First-principles data

[HSE06 on r2SCAN geometries] low-density a-InGaZnO4 (ρ = 5.24 g/cm³), Zn atom (neighbours O at 1.94 and 1.96 Å; H at 1.75 Å; nearest metal Ga at 2.56 Å; 1.34 Å from the defect) at an O vacancy holding one H (charge -1; as H on metal; the missing O was bonded to 1 Ga and 2 Zn; nearest metals Zn at 1.3 Å, Zn at 1.6 Å, Ga at 1.7 Å, In at 3.1 Å and Zn at 3.5 Å) (remark: such values missed their lab check; a learned potential made the glass; metals trap two of the electrons, and in HSE06 such forms are almost never as stable as charge +1): quadrupole coupling C_Q of ⁶⁷Zn = 23.8 MHz, field-gradient asymmetry η = 0.30
[HSE06 on r2SCAN geometries] an extra Ni atom in amorphous Al2O3, mean over cells' lowest sites (remark: not checked against measurements; a learned potential made the glass): transition level above valence band (+2/+1) = 2.88 eV, transition level above valence band (+1/0) = 4.33 eV, transition level above valence band (0/-1) = 4.70 eV
[HSE06] alpha-quartz SiO2 in P3221, Pt on Si's site, in its lowest form at each charge (remark: not checked against measurements): relaxation volume (charge 0) = 24.8 Å³
[PBEsol on r2SCAN geometries] Be_i in a-SiCN:H ([H] = 39 at.%), charge state 0, averaged over the lowest-energy site in each cell (remark: not checked against measurements; the glass is a bond-switching model): solution energy (against bulk Be) = -0.01 eV, solution energy (against a free Be atom) = -3.99 eV
[optB88-vdW//r2SCAN+rVV10] non-crystalline HfO2 with 6.7 surface OH groups per square nanometer, reaction aniline → aniline* (which only swaps a proton with the surface), surface cell area 1.19 nm² (remark: r2SCAN+rVV10 missed its lab check on barriers; one patch of a glass that a learned potential made; the saddle may be that of another motion; the step only swaps a proton, and leaves the molecule whole): activation barrier (from the adsorbed state) = 1.17 eV, transition-state energy (relative to the separated reactants) = -0.25 eV
[HSE06+rVV10 on r2SCAN+rVV10 geometries] one Ag atom on free-standing pristine graphene, at 2% biaxial tension (remark: the same calculation in r2SCAN+rVV10 missed its lab check): binding energy (at its deepest site, against the free atom, positive if bound) = 0.18 eV, energy relative to the free atom (at the transition state for passing through) = 11.42 eV
[r2SCAN-D4//ωB97X-D3(BJ)] F⁻ + MoOF⁺ ion-pair channel of gas-phase MoOF2 under electron impact (remark: not checked against measurements): thermochemical threshold energy at 0 K = 10.94 eV
[r2SCAN] Si dangling bond (backed by two O and one Ge) with added H near the interface of SiO2 on Ge(001), in the amorphous SiO2, 1.1 Å away from interface 2 (remark: one site in one model; a lower structure may be missing; the same calculation in HSE06 missed its lab check): binding energy (positive if bound) relative to interstitial H 7.0 Å into the Ge (Fermi level at the VBM of Ge) = 1.79 eV, binding energy (positive if bound) relative to interstitial H 7.0 Å into the Ge (Fermi level at mid-gap of Ge) = 2.05 eV, binding energy (positive if bound) relative to interstitial H 7.0 Å into the Ge (Fermi level at the CBM of Ge) = 2.16 eV